PW6B95-D3(BJ)//ωB97X-D3(BJ) gives the gas-phase reaction Hf(MeCp)2(CH3)2 + SiH(NH2)3 → HfH(MeCp)(CH3)2 + Si(NH2)3(cyclo[C(CH3)CHCHCHCH]) (second reactant: a molecular model of a hydride on nitride; surface modeled: silicon nitride) (remark: not checked against measurements; the saddle lies below the separated products; another of the model's groups binds in the highest saddle, which may lie too low) an activation enthalpy at 298 K (from separated reactants, singlet path) of 150.4 kJ/mol.
r2SCAN ΔSCF on r2SCAN+rVV10 geometries predicts that a C atom (in C5HCuF6O2; bonded to H and 2 C) of the adsorbed product of the step Si-H* + Cu(hfac)2 → Si-Cu(hfac)* + Hhfac on hydrogen-passivated Si(100)-2×1 surface with a single H on every dimer atom (surface coverage 0.85 nm⁻²) (remark: its lab check passed, but had no case like this; the product may have lower forms) has a core-level C 1s binding energy (from the vacuum level of the adsorbate-free surface, calibrated to one measured line) of 289.22 eV.
harmonic transition-state theory on optB88-vdW//rev-vdW-DF2 gives the elementary step Ru(cyclo[CH<sub>2</sub>CHCHCHCHCH])* → Ru* + cyclo[CH<sub>2</sub>CHCHCHCHCH]* over RuAl(110) with mixed Al/Ru termination (remark: the same calculation in rev-vdW-DF2 missed its lab check on barriers; an adsorbate's ring lies on the surface, and has nearly left its metal; DFT didn't follow the whole path; further bonds break past the saddle) a log10 of the forward rate constant in s⁻¹ (200 °C) of 0.5, a log10 of the forward rate constant in s⁻¹ (300 °C) of 2.7 and a log10 of the forward rate constant in s⁻¹ (400 °C) of 4.3.
r2SCAN-D4/SMD//B3LYP-D4 gives F⁻-mediated splitting of WO<sub>2</sub>(OH)-OWO<sub>2</sub>OH (WO<sub>3</sub> model cluster) at its W–O bond under aqueous conditions (4 additional explicit water molecules, 1 M etchant, pathway in which the metal first binds the incoming group) (remark: this method missed its lab check; includes the metal's uptake of water; the metal may hold too few waters; forms with a further bridge, which can be much lower, were left out) a Gibbs energy of the product complex relative to the separated reactants (25 °C) of -73.0 kJ/mol.
HSE06+D3(BJ) gives an O dangling bond (backed by one Al) with added H near the interface of amorphous Al2O3 on monolayer MoS2 (d<sub>int</sub> = 0.3 Å (in a-Al<sub>2</sub>O<sub>3</sub>, from interface #2)) (remark: one site in one model; a nearby site is lower; a lower state of another sort isn't counted; includes a wider rearrangement of the stack; a lower structure may be missing; not checked against measurements) a binding energy (positive if bound) relative to a free H atom (Fermi level at the CBM of monolayer MoS2) of 4.19 eV.
r2SCAN+rVV10 on rescaled rev-vdW-DF2 geometries gives Co in place of one Ru atom 0.7 Å below the Ru(10-10) surface (remark: the same calculation in rev-vdW-DF2 missed its lab check on pure metals; its moment differs between functionals, so its structure may too; reference state: its moment differs between functionals, so its structure may too; reference state: a lower magnetic state may have been missed) a segregation energy (from the like site 4.6 Å deep, negative if this site is favored) of -0.41 eV.
r2SCAN+rVV10 predicts that the band of the Si-O stretch of OH bonded to Hf and Si (mixed with the motion of the slab's own bonds; one mode per cell) at the reacting site after the step B-O-H* + HfCl4 → B-O-HfCl3* + HCl (earlier: BCl3 binds at O-H and loses Cl as HCl, then H2O replaces the grafted group's Cl with OH, releasing HCl (twice)) on α-cristobalite SiO2(101) with 4.9 single silanols per nm² (1.6 nm² cell) (remark: such values missed their lab check in r2SCAN+rVV10; the product may have lower forms) has a harmonic wavenumber of 879 cm-1.
DD-PBE0 on HSE06 geometries predicts that C on O's site next to Sn on Ga's site in β-Ga2O3 (C2/m) (charge 0, spin 1/2, on the Ga site with 6 O at a mean 2.00 Å and the O site with 3 Ga at a mean 1.87 Å, about Cs symmetry, nucleus: O with 3 Ga at 1.84 to 1.96 Å, 2.75 Å from the atom with the most spin) (remark: this charge is never the stable one) has an isotropic ¹⁷O hyperfine coupling a of -31.4 MHz, an axial ¹⁷O hyperfine coupling b (A∥ = a + 2b) of -7.46 MHz, a quadrupole coupling eQVzz/h of ¹⁷O of 6.38 MHz and a net spin on the atom (in its Voronoi cell) of 0.050 electrons.
ωB97M-V/SMD//B3LYP-D4 gives the aqueous cleavage of the Si-C bond of Si(OH)-CH2 at a corner of the cage Si4(CH2)6, whose other corners bear H (a cluster model of SiC) by water (cluster + 3 explicit waters, pure water medium, dissociative) (remark: this method missed its lab check; no saddle was found, so a constrained structure stands in for it) an electronic energy of the second transition state relative to the separated reactants (Si-O forms) of 66.6 kJ/mol.
HSE06 gives a •N≡Ga3 dangling bond with the N replaced by S, near the interface of SiO<sub>2</sub> on polar-face Al<sub>0.25</sub>Ga<sub>0.75</sub>N (N-face Al<sub>0.25</sub>Ga<sub>0.75</sub>N(000-1)/SiO<sub>2</sub>, interface no. 2, 1.1 Å on the Al<sub>0.25</sub>Ga<sub>0.75</sub>N side) (remark: one site in one model; shallow levels aren't counted; the carrier is trapped on other atoms nearby) a stable charge with the Fermi level at the VBM of Al0.25Ga0.75N of 1 e and a stable charge with the Fermi level at the CBM of Al0.25Ga0.75N of 0.00 e.
B3LYP-D4/C-PCM predicts that aqueous Zr(OH)3-NH2 (before any attack on the bond shown by the dash) has a Zr-N distance (bond to the leaving group) of 2.323 Å.
HSE06 predicts that Cd<sub>Ga</sub>–Mn<sub>Ga</sub> in wurtzite GaN (charge +1, spin 1, about Cs symmetry, nucleus: Ga with 4 N at 1.92 to 2.03 Å, 3.2 Å from the atom with the most spin, mean of 2 alike) (remark: the isotropic part lacks core polarization) has an isotropic ⁶⁹Ga hyperfine coupling a of 27.0 MHz and an axial ⁶⁹Ga hyperfine coupling b (A∥ = a + 2b) of 1.87 MHz.
r2SCAN predicts that Pca2₁ Hf<sub>0.5</sub>Zr<sub>0.5</sub>O<sub>2</sub> with 6.25% Ca on cation sites, compensated by vacancies on 3.12% of O sites ((111)-oriented film at -2% epitaxial strain, biaxial, one Hf<sub>15</sub>Zr<sub>15</sub>Ca<sub>2</sub>O<sub>62</sub> special quasirandom structure, uniform switching through the Pbcm phase, oxygen ions passing through the cation planes) (remark: the same calculation in r2SCAN+rVV10 missed its lab check; real films switch at far lower fields) has an intrinsic coercive field from the path's steepest slope (forward) of 16.8 MV/cm and an intrinsic coercive field from the path's steepest slope (backward) of 19.0 MV/cm.
ωB97X-D3(BJ) predicts that the reactant complex of the gas-phase protolysis Ru(acac)2(CO)2 + H2O2 → Ru(acac)(OOH)(CO)2 + Hacac (singlet; Hacac: acetylacetone (enol), acac: acetylacetonate) has a H-O distance (bond that the reaction forms) of 1.85 Å and a H-O Mayer bond order (bond that the reaction forms) of 0.04.
HSE06 ΔSCF on r2SCAN+rVV10 geometries gives a surface O atom (bonded to H and 3 La, and to Mo of the adsorbate; donating an H bond to Cl; 0.1 Å below the adsorbate-free surface's top heavy atom) beside intact adsorbed MoO2Cl2 on hydroxylated hexagonal La<sub>2</sub>O<sub>3</sub>(0001) (10.0 OH/nm²) (surface coverage 0.83 nm⁻²) (remark: its lab check passed, but had no case like this; one of several forms of this termination; the surface is metastable, as it has a lower form; partly dissociated, with a bond stretched by over 18%; a bond of the surface opens; a little less sure, as it converged slowly) a core-level O 1s binding energy (from the vacuum level of the adsorbate-free surface, calibrated to one measured line) of 534.54 eV.
one-shot HSE06 on r2SCAN+rVV10 orbitals and geometries predicts that a free-standing (011) film of 8 cation layers cut from non-polar orthorhombic (Pbcn) HfO2 (indexed on a 4.9 × 5.7 × 5.2 Å cell, with 3 H2O taken up on each face per 38 Å² cell) (remark: not checked against measurements) has an energy relative to the bulk monoclinic (P21/c) phase and free H2O at 0 K of 53.1 meV per cation and an energy of the crystal that it was cut from relative to the bulk monoclinic (P21/c) phase of 65.4 meV per cation.
r2SCAN predicts that the 10 non-hydroxyl O atoms (those within 4 Å of the defect) at interstitial H (charge -1; as a hydroxyl; nearest metals In at 2.6 Å, In at 2.6 Å, In at 2.9 Å, In at 3.2 Å and In at 3.5 Å) in indium gallium oxide (amorphous, 3 In per 1 Ga) (remark: not checked against measurements; a learned potential made the glass; metals trap two of the electrons, and in HSE06 such forms are almost never as stable as charge +1; without the cell's charged background, about 0.2 eV higher per unit of positive charge) has a mean initial-state O 1s binding-energy shift (relative to the same atoms without the defect) of 0.08 eV.
RPBE predicts that Zr diffusion along the coincidence interface of Cu(001) with TiN(001) (13:9 lattice match, 33.7° rotation, strains of 1.5% and 1.5% in TiN) (remark: the same calculation in r2SCAN missed its lab check; an idealized interface) has an activation energy including any defect formation (along [110]) of 1.60 eV and an activation energy including any defect formation (along [-110]) of 1.60 eV.
r2SCAN predicts that Ge<sub>Si</sub>–Vac<sub>C</sub> in 4H-SiC (4H stacking, q = -2, on lattice sites C (4 × Si, d = 1.89 Å) and Si (4 × C, d = 1.89–1.90 Å)) (remark: such values missed their lab check; the frozen core may make Si's shifts 10 to 20% too large) has an initial-state Si 2p binding-energy shift from the perfect crystal (one atom 1.8 Å from the defect's centre) of -0.77 eV, an initial-state Si 2p binding-energy shift from the perfect crystal (mean over 2 atoms 2.4 Å from the defect's centre) of -1.30 eV, an initial-state Si 2p binding-energy shift from the perfect crystal (one atom 3.0 Å from the defect's centre) of -0.95 eV, an initial-state Si 2p binding-energy shift from the perfect crystal (one atom 3.2 Å from the defect's centre) of -0.93 eV, an initial-state Si 2p binding-energy shift from the perfect crystal (one atom 3.3 Å from the defect's centre) of -0.72 eV and an initial-state Si 2p binding-energy shift from the perfect crystal (one atom 3.7 Å from the defect's centre) of -0.73 eV.
HISS gives an O vacancy near the Al<sub>2</sub>O<sub>3</sub>/In-terminated InAs(001) interface (0.4 Å into the amorphous Al2O3 from interface 1, the upper cation-terminated (001) face of InAs against Al2O3) (remark: one site in one model; shallow levels aren't counted; includes a wider rearrangement of the stack; a lower structure may be missing) a stable charge across the gap of InAs of 2 e.
LC-ωPBE-D3(BJ)/SMD//B3LYP-D4 predicts that the aqueous cleavage of the Si-C bond of Si(CH3)(OH)2-CH3 (a cluster model of a low-k organosilicate) by acid hydrolysis with H3O⁺ (3 further explicit waters, etchant at 1 mol/L, dissociative path) (remark: this method missed its lab check; the change with temperature is unreliable; probably too high, as the hydronium must stay beside the bond) has a log10 of the Eyring rate per bond in s⁻¹ (80 °C, 1 mol/L of etchant) of -13.2 and a log10 of the Eyring rate per bond in s⁻¹ (160 °C, 1 mol/L of etchant) of -10.2.
r2SCAN predicts that the point defect Sr<sub>Al</sub> in ordered In<sub>0.5</sub>Al<sub>0.5</sub>P (P-4m2, No. 115) has a Bader charge of the Sr atom (defect charge 0) of 1.42 e and a Bader charge of the Sr atom (defect charge -1) of 1.42 e.
r2SCAN+rVV10 gives a (001)-oriented ferroelectric KNbO<sub>3</sub> film (P4mm) sandwiched between short-circuited VN(001) electrodes (16 cation planes thick, ending in NbO2 below and KO above, rock-salt VN strained to fit the film, started as one domain, polarized away from the top interface, planes counted from the interface that the polarization points away from) (remark: not checked against measurements) an out-of-plane polar cation-anion offset in cation plane 13 of 0.07 Å, an out-of-plane polar cation-anion offset in cation plane 14 of 0.10 Å, an out-of-plane polar cation-anion offset in cation plane 15 of 0.03 Å and an out-of-plane polar cation-anion offset in cation plane 16 of 0.03 Å.
ωB97M-V//r2SCAN+rVV10 predicts that the reaction Zr* + F* + Zn(C2H5)2(g) → Zr(C2H5)* + ZnF(C2H5)(g) at a top Zr atom (originally bonded to 6 F; already out on the surface, 6.4 Å from its lattice site) on ZrO<sub>2</sub>(-111) (monoclinic, fluorinated surface, 18.0 F/nm²) (on a reconstructed surface, cell area 1.33 nm²) (remark: not checked against measurements; includes a rearrangement of the surface; the surface has many rebuilt forms, and lower ones may exist; the surface is metastable, as it has a lower form) has a reaction energy of the ligand's uptake of 1.00 eV.
r2SCAN+rVV10 predicts that the removal of one surface atom as Rh(g) on initially clean Rh(111) after adsorption of 1.3 Cl atoms per nm² (0.75 nm² surface cell) (remark: not checked against measurements; an upper bound; its electronic state is in doubt; r2SCAN+rVV10's magnetism here may be an artefact) has a removal energy (at the easiest site found, with any ligands taken from the surface) of 7.04 eV.
r2SCAN gives W on Ni's site in amorphous Ni55W45 (mean over sites) (remark: a learned potential made the glass) a Bader charge of W of 0.28 e, a Bader volume of W of 14.6 Å³, a magnetic moment of W of 0 μB and a distance from W to its nearest atom of 2.43 Å.
HSE06 on r2SCAN geometries predicts that an O atom (neighbours In at 2.11 Å (which has 5 O), In at 2.12 Å (6 O), In at 2.13 Å (3 O); 2.67 Å from the defect) at an O vacancy holding one H (charge -1; as H on metal; the missing O was bonded to 2 In and 2 Zn; nearest metals Zn at 2.1 Å, In at 2.2 Å, In at 2.3 Å, Zn at 2.8 Å and Zn at 3.0 Å) in indium zinc oxide (amorphous, 1 In per 3 Zn) (remark: such values missed their lab check; a learned potential made the glass; it may ionize in a larger cell; metals trap two of the electrons, and in HSE06 such forms are almost never as stable as charge +1) has a quadrupole coupling C_Q of ¹⁷O of 4.94 MHz and a field-gradient asymmetry η of 0.60.
LAK on r2SCAN geometries predicts that an O atom (bonded to 2 Ga and 1 Zn; 3.24 Å from the defect) at an O vacancy with one H 3.6 Å away (charge -1; as H on metal; the missing O was bonded to 2 Ga and 1 Zn; the metals nearest to the vacant site are Ga at 1.5 Å, Ga at 1.6 Å, Zn at 2.1 Å, Ga at 3.2 Å and Ga at 3.2 Å) in gallium zinc oxide (amorphous, 2 Ga per 1 Zn) (remark: such values missed their lab check; a learned potential made the glass; metals trap two of the electrons; includes a lasting rearrangement of the glass) has a quadrupole coupling C_Q of ¹⁷O of 4.97 MHz.
optB88-vdW//rev-vdW-DF2 gives CN adlayer on the Ir(100) surface (surface cell area 1.19 nm²) a mean formation energy per adsorbate (0.8 per nm², against CH4(g), NH3(g) and H2(g)) of 1.59 eV, a mean formation energy per adsorbate (3.4 per nm², against CH4(g), NH3(g) and H2(g)) of 1.63 eV, a mean formation energy per adsorbate (5.0 per nm², against CH4(g), NH3(g) and H2(g)) of 1.78 eV, a mean formation energy per adsorbate (6.7 per nm², against CH4(g), NH3(g) and H2(g)) of 1.95 eV, a mean formation energy per adsorbate (7.6 per nm², against CH4(g), NH3(g) and H2(g)) of 2.09 eV and a mean formation energy per adsorbate (8.4 per nm², against CH4(g), NH3(g) and H2(g)) of 2.21 eV.
r2SCAN+rVV10 on r2SCAN geometries predicts that an extra Ni atom in amorphous Hf2Si2O5N2 (charge +2, Fermi level at mid-gap, mean over cells' lowest sites) (remark: not checked against measurements; a learned potential made the glass) has a solution energy (against bulk Ni) of 1.27 eV and a solution energy (against a free Ni atom) of -3.58 eV.
optB88-vdW//rev-vdW-DF2 gives Zn(C<sub>2</sub>H<sub>5</sub>)<sub>2</sub> adsorbed on I-precovered Mo(110) with 5.3 I atoms per nm² (surface cell area 1.12 nm²) (remark: the same calculation in rev-vdW-DF2 missed its lab check on clean surfaces; an adsorbed state may be short-lived; it may split as it lands) a change in adsorption energy from the clean surface (positive if weaker) of 0.80 eV.
r2SCAN on HSE06 geometries gives Al<sub>Si</sub>–Al<sub>Si</sub> in Si<sub>2</sub>N<sub>2</sub>O (Cmc2<sub>1</sub>, No. 36) (charge +1, spin 3/2, about C1 symmetry, nucleus: Al with 1 O at 1.68 Å and 3 N at 1.80 to 1.90 Å, part of the defect, 1.86 Å from the atom with the most spin) (remark: the isotropic part lacks core polarization) an isotropic ²⁷Al hyperfine coupling a of -14.7 MHz and an axial ²⁷Al hyperfine coupling b (A∥ = a + 2b) of 0.23 MHz.